DFT results

r2SCAN predicts that Hf$_3$Co$_8$In (P3m1, trigonal) has an electrons per atom (filled shells, Hf 5d) of 3.2, a band centre from the Fermi level (filled shells, Hf 5d) of -2.79 eV, an electrons per atom (filled shells, Co 3d) of 7.8, a band centre from the Fermi level (filled shells, Co 3d) of -2.62 eV, an electrons per atom (filled shells, In 5s) of 1.2 and a band centre from the Fermi level (filled shells, In 5s) of -7.01 eV.

r2SCAN+rVV10 gives C$_{16}$H$_{10}$BrNO$_2$ (P$\bar{1}$, triclinic) a distance to the next valence band of 0.00 eV.

r2SCAN predicts that AgTeO$_2$(NO$_3$) (Pbcn, orthorhombic) has a bulk over shear modulus of 3.43, a longitudinal sound speed of 3.69 km/s, a transverse sound speed of 1.69 km/s, a mean sound speed of 1.91 km/s, a Debye temperature of 241 K and a minimum lattice thermal conductivity of 0.71 W/(m K).

r2SCAN+U predicts that Ra$_2$ScPuO$_6$ (Fm$\bar{3}$m, cubic) has a sizes of spin moments (with spin-orbit coupling, Pu) of 2.58 μB.

r2SCAN gives CaZnOSe (Cmc21) an electron mass (along a) of 0.23 m_e, an electron mass (along b) of 0.25 m_e and an electron mass (along c) of 0.32 m_e.

r2SCAN gives MgSi (Pnma, orthorhombic) a permittivity at 633 nm (ε1) of 14 and a permittivity at 633 nm (ε2) of 23.

r2SCAN gives La$_2$SeSF$_2$ (P4mm, tetragonal) a bulk modulus of 93 GPa.

r2SCAN+rVV10 predicts that YbOBr (P4/nmm, tetragonal) has an effective density of valence states at 300 K of 9.2e+19 per cm³, a distance to the next valence band of its spin of 0.00 eV and a distance to the valence top of the other spin of 0.23 eV.

r2SCAN predicts that Ba4GeSb (Pnma) has an electrons per atom (filled shells, Ba 5p) of 6.0, a band centre from the Fermi level (filled shells, Ba 5p) of -14.62 eV, an electrons per atom (filled shells, Ge 4s) of 1.8, a band centre from the Fermi level (filled shells, Ge 4s) of -7.49 eV, an electrons per atom (filled shells, Ge 4p) of 4.3 and a band centre from the Fermi level (filled shells, Ge 4p) of -1.31 eV.

GW (G0W0 from r2SCAN) gives ScSb3Te6 (R-3m) a calculated band gap of 1.1 eV.

r2SCAN predicts that TlCd(NO$_2$)$_3$ (R3, rhombohedral) has a mean Bader basin volume (Tl) of 28.8 Å³, a mean Bader basin volume (Cd) of 14.3 Å³, a mean Bader basin volume (N) of 8.9 Å³ and a mean Bader basin volume (O) of 13.9 Å³.

r2SCAN gives V$_2$IrC (P6$_3$/mmc, hexagonal) a calculated band gap with spin-orbit coupling of 0.00 eV.